Simulation summary

MgMnSe₂ (001) (space group P4̄m2, tetragonal) (half a layer of Mn termination above Se, from the bulk band edges) was studied in r2SCAN+rVV10, where its E_vac − E_CBM equals 2.95 eV.

Within r²SCAN, AgCuCdSiS₄ (001) (space group I4̄, tetragonal) (Ag (out of AgCu) termination above 2 S, from the bulk band edges) is found to have an E_vac − E_CBM of 3.63 eV.

Within HSE06, Sb₆O₇(SO₄)₂ (010) (space group Ccc2, orthorhombic) (O termination above Sb, from the bulk band edges) is found to have an E_vac − E_CBM of 2.72 eV.

NaErSe₂ (101̄4) (space group R3̄m, rhombohedral) (Se termination above NaEr, from the bulk band edges) was studied in r²SCAN (remark: 4f levels left out), where its E_vac − E_CBM equals 2.94 eV.

Ba₃ZnTiWO₉ (101̄0) (space group P6₃mc, hexagonal) (half a layer of Ba₂Zn₂ termination above O, from the bulk band edges) was studied in r²SCAN, where its E_vac − E_CBM equals 1.45 eV.

Within HSE06, Zn₃Mo₂O₉ (100) (space group P2₁/m, monoclinic) (O termination above Mo, from the bulk band edges) is found to have an E_vac − E_CBM of 4.20 eV.

AuSnF₆ (010) (space group P1̄, triclinic) (F termination above F and F, from the bulk band edges) was studied in r2SCAN+rVV10, where its E_vac − E_CBM equals 7.05 eV.

Sr₂RhSbO₆ (010) (space group P2₁/c, monoclinic) (2 O termination above Sr, from the bulk band edges) was studied in HSE06, where its E_vac − E_CBM equals 4.12 eV.

Sr₂GaAsSe₅ (010) (space group Cmc2₁, orthorhombic) (half a layer of Se termination above Se, from the bulk band edges) was studied in HSE06, where its E_vac − E_CBM equals 4.28 eV.

Within HSE06, the (01-12) surface of ilmenite NiTiO3 (space group R-3) (ending in O over O and NiTi, from the bulk band edges) is found to have an E_vac − E_CBM of 2.97 eV.

defect chalcopyrite ZnAl₂Se₄ (110) (half a layer of AlSe₂ termination above ZnAlSe₂, from the bulk band edges) was studied in HSE06, where its E_vac − E_CBM equals 3.97 eV.

Within HSE06, VSbO₄ (100) (space group I4₁md, tetragonal) (O termination above VSbO₂, from the bulk band edges) is found to have an E_vac − E_CBM of 4.86 eV.